| crystal | space group | theory | remark | energy of mixing ΔE$_{mix}$ (reference states: In$_2$Ga$_4$SeS$_5$ and Al$_2$Ga$_4$SeS$_5$, both in space group Cm) [meV/atom] |
|---|---|---|---|---|
| AlInGa₄SeS₅ | Cm, #8 | PBEsol+D3(BJ) | doubtful: it includes the strain energy of another functional's geometry | -0.575 |